Computed values

At the transition-state theory on optB88-vdW//r2SCAN+rVV10 level, the reaction Hf(NMe2)4 → Hf(NMe2)3* + NMe2* (Hf(NMe2)4 = tetrakis(dimethylamido)hafnium) at a full inhibitor layer of methanesulfonic acid (bound by MeSO3H → CH3SO3* + ½ H2; 5.7 per nm²), less one molecule per cell, on Ru(0001) (clean surface) (surface cell area 1.57 nm², p = 10 Pa) (remark: not checked against measurements; from a constrained structure, not a true saddle; with estimated vibrations) shows a log10 of the forward rate constant from the adsorbed state (s⁻¹) at 250 °C of -32.5.